Pt substituting for Ir in Ir2Ni8Zn (C2/m) (1 in 6) was studied in DFT-PBEsol, where its DOS near EF (about ±0.4 eV) equals 1.561 states/eV per atom.

Substitutional Mn on the Ti site (Mn_Ti) in RhTiAs (Pnma) (1 in every 8 substituted) was studied in DFT (r2SCAN), where its DOS near EF (about ±0.4 eV) equals 0.489 states/eV per atom, its degree of spin polarisation around EF equals 9.38 %, its net spin magnetic moment per cell equals 3.431 Bohr magnetons and its largest local spin magnetic moment μ_spin equals 4.035 Bohr magnetons.

Within optB86b-vdW, a neutral Pd antisite on the Ni site (Pd_Ni) (6-fold site) in Ni5PdSe8 (I-4m2) (28-atom simulation cell) is found to have a DOS near EF (about ±0.4 eV) of 0.604 states/eV per atom.

O substituting for N in LaIrSiN (P4/nmm) (1 in 8) was studied in hybrid DFT (HSE06), where its DOS near EF (about ±0.4 eV) equals 0.224 states/eV per atom.

Substitutional Hf on the Zr site (Hf_Zr) in WZr2Ge2 (P4/mbm) (1 in every 12 substituted) was studied in r2SCAN+SOC, where its DOS near EF (about ±0.4 eV) equals 0.304 states/eV per atom.

Within DFT-PBEsol, a neutral Ti antisite on the Sb site (Ti_Sb) in Cu2TiSb (P4/mmm) (32-atom simulation cell) is found to have a DOS near EF (about ±0.4 eV) of 0.650 states/eV per atom.

The neutral H interstitial (H_i) in Ga6PtSr (P4/mmm) (32-atom simulation cell) was studied in DFT (LDA), where its DOS near EF (about ±0.4 eV) equals 0.286 states/eV per atom.

Within DFT (r2SCAN), Sc8Al3InSe4 (R-3m) is found to have a DOS near EF (about ±0.4 eV) of 0.408 states/eV per atom.

Within vdW-DF2, La5GaAl2 (I4/mcm) is found to have a DOS near EF (about ±0.4 eV) of 1.137 states/eV per atom.

KAu3Sn3 (Pmmn) was studied in optB86b-vdW, where its DOS near EF (about ±0.4 eV) equals 0.338 states/eV per atom.

A neutral Al antisite on the In site (Al_In) in ordered ZrIn0.5Al0.5 (P4/mmm) (32-atom simulation cell) was studied in r2SCAN-L (remark: doubtful: the average over energy may be far from the value at the Fermi level itself, and can even change the other way), where its DOS near EF (about ±0.4 eV) equals 0.669 states/eV per atom.

TaHfN2 (P-3m1) was studied in DFT-PBEsol, where its DOS near EF (about ±0.4 eV) equals 0.411 states/eV per atom.

Ta2Sc4B3C (P1) was studied in hybrid DFT (HSE06), where its DOS near EF (about ±0.4 eV) equals 0.445 states/eV per atom and its Sc2TaC2–Sc2TaB2 mixing energy (C2/c endmembers as reference) equals -2.567 meV per atom.

Within MS-B86bl, Ni3CaO4 (Pm-3n) is found to have a DOS near EF (about ±0.4 eV) of 0.302 states/eV per atom.

Within r2SCAN+SOC, substitutional Ta on the Y site (Ta_Y) in Pt2ScY (P21/m) (1 in every 8 substituted) is found to have a DOS near EF (about ±0.4 eV) of 0.477 states/eV per atom.

PtPd3Si8 (C2/m) was studied in HISS (remark: doubtful: the k-mesh, or the interpolation on it, may be too coarse), where its DOS near EF (about ±0.4 eV) equals 0.248 states/eV per atom.

Ti3As (I-4) was studied in DFT-PBEsol, where its DOS near EF (about ±0.4 eV) equals 0.903 states/eV per atom.

Nb5Ba2O9 (P4/mmm) was studied in DFT-PBEsol, where its DOS near EF (about ±0.4 eV) equals 0.215 states/eV per atom.

Within LDA (VWN), Rh3CuAl4 (Pmmm) is found to have a DOS near EF (about ±0.4 eV) of 0.364 states/eV per atom.

TaTi4N4 (I4/m) was studied in SCAN+rVV10, where its DOS near EF (about ±0.4 eV) equals 0.387 states/eV per atom.

Within hybrid DFT (HSE06), InRh2Nb2 (I4/mmm) (remark: doubtful: it relaxed to a cell whose proportions differ from the given one's by over 8%) is found to have a DOS near EF (about ±0.4 eV) of 0.473 states/eV per atom.

A neutral missing Rh atom (v_Rh) in Al2CoRh (Fm-3m) (32-atom simulation cell) was studied in DFT-PBEsol, where its DOS near EF (about ±0.4 eV) equals 0.345 states/eV per atom.

A neutral missing In atom (v_In) in InSc2MgN (P4/mmm) (30-atom simulation cell) was studied in DFT-PBEsol, where its DOS near EF (about ±0.4 eV) equals 0.384 states/eV per atom.

Substitutional Se on the Te site (Se_Te) in 1T-hafnium(IV) telluride (1 in every 18 substituted) was studied in rev-vdW-DF2, where its DOS near EF (about ±0.4 eV) equals 0.247 states/eV per atom.